Calculated properties

PBE gives PtNi2 in No. 11 (no spin) a lattice constant a of 4.450 Å, a unit cell dimension b of 2.673 Å, a c lattice constant of 6.354 Å, a density of 13.73 g/cc and a mean nearest-neighbour distance of 2.540 Å.
rev-vdW-DF2 predicts that GeF2 in No. 19 has an energy relative to the Pnma phase of -12.85 meV atom⁻¹.